Q: What does optB86b-vdW on r2SCAN geometries give for Re impurity in cubic NbC (Fm$\bar{3}$m) (element-rich limits at μ$_i$ = μ$_i$(pure element) or where a vacancy formation energy reaches zero, other compounds neglected) (remark: not checked against measurements; this route is in doubt)?
A: The equilibrium interstitial diffusion activation energy Q in the Nb-rich limit, measured from its lowest-energy site is 8.50 eV and the equilibrium interstitial diffusion activation energy Q in the C-rich limit, measured from its lowest-energy site is 8.62 eV.

Task: estimate the PBEsol on r2SCAN geometries result for Na impurity in tetragonal Nb$_4$N$_3$ (I4/mmm) (element-rich limits at μ$_i$ = μ$_i$(pure element) or where a vacancy formation energy reaches zero, other compounds neglected) (remark: not checked against measurements).
Answer: equilibrium interstitial diffusion activation energy Q in the Nb-rich limit, measured from its lowest-energy site 8.46 eV and equilibrium interstitial diffusion activation energy Q in the N-rich limit, measured from its lowest-energy site 10.49 eV

Task: estimate the RPBE on r2SCAN geometries result for Cr impurity in trigonal Nb$_2$N (P$\bar{3}$1m) (element-rich limits at μ$_i$ = μ$_i$(pure element) or where a vacancy formation energy reaches zero, other compounds neglected) (remark: not checked against measurements).
Answer: equilibrium interstitial diffusion activation energy Q in the Nb-rich limit, measured from its lowest-energy site 4.63 eV and equilibrium interstitial diffusion activation energy Q in the N-rich limit, measured from its lowest-energy site 5.85 eV

Task: estimate the r2SCAN result for Ta impurity in trigonal W$_2$C (P$\bar{3}$1m) (element-rich limits at μ$_i$ = μ$_i$(pure element) or where a vacancy formation energy reaches zero, other compounds neglected) (remark: not checked against measurements).
Answer: equilibrium interstitial diffusion activation energy Q in the W-rich limit, measured from its lowest-energy site 8.30 eV and equilibrium interstitial diffusion activation energy Q in the C-rich limit, measured from its lowest-energy site 8.34 eV

Q: What does optB86b-vdW on r2SCAN geometries give for Sn impurity in trigonal V$_2$N (P$\bar{3}$1m) (element-rich limits at μ$_i$ = μ$_i$(pure element) or where a vacancy formation energy reaches zero, other compounds neglected) (remark: not checked against measurements)?
A: The equilibrium interstitial diffusion activation energy Q in the V-rich limit, measured from its lowest-energy site is 5.06 eV and the equilibrium interstitial diffusion activation energy Q in the N-rich limit, measured from its lowest-energy site is 6.70 eV.

Q: What does PBEsol on r2SCAN geometries give for Co impurity in cubic Ni$_3$Si (Pm$\bar{3}$m) (element-rich limits at μ$_i$ = μ$_i$(pure element) or where a vacancy formation energy reaches zero, other compounds neglected) (remark: not checked against measurements)?
A: The equilibrium interstitial diffusion activation energy Q in the Ni-rich limit, measured from its lowest-energy site is 3.94 eV and the equilibrium interstitial diffusion activation energy Q in the Si-rich limit, measured from its lowest-energy site is 4.65 eV.

Task: estimate the RPBE on r2SCAN geometries result for dissolved Ti in NiSi2 (Fm-3m) (rich limits set by the pure elements or spontaneous vacancies, ignoring other compounds) (remark: not checked against measurements; this route is in doubt).
Answer: equilibrium interstitial diffusion activation energy Q in the Ni-rich limit, measured from its lowest-energy site 4.81 eV and equilibrium interstitial diffusion activation energy Q in the Si-rich limit, measured from its lowest-energy site 4.35 eV

Task: estimate the RPBE on r2SCAN geometries result for dissolved Cu in NbSi2 (P6222) (rich limits set by the pure elements or spontaneous vacancies, ignoring other compounds) (remark: not checked against measurements).
Answer: equilibrium interstitial diffusion activation energy Q in the Nb-rich limit, measured from its lowest-energy site 3.31 eV and equilibrium interstitial diffusion activation energy Q in the Si-rich limit, measured from its lowest-energy site 2.52 eV